Q: What does r²SCAN give for the (001) surface of V3Te4 (space group C2/m) (ending in Te over VTe)?
A: The tensile surface stress averaged over directions is 0.9 N/m.

Q: What does HSE06 give for a H$_{i}$ center in orthorhombic strontium orthostannate (space group #64)?
A: The transition level above valence band (+1/-1) is 3.72 eV and the transition level below conduction band (+1/-1) is 0.89 eV.